Computed values

Calculations on a shorted capacitor of wurtzite AlN (0001) between MoSi2(110) electrodes (8 cation planes thick, tetragonal MoSi2 strained to fit the film, abrupt single-domain model) with TASK on r2SCAN+rVV10 geometries (remark: the same calculation in r2SCAN+rVV10 missed its lab check; an electrode reconstructed; includes any change in the interface's bonding) yield a ferroelectric modulation of the electron barrier height (polarisation away from minus towards the electrode) of 0.09 eV.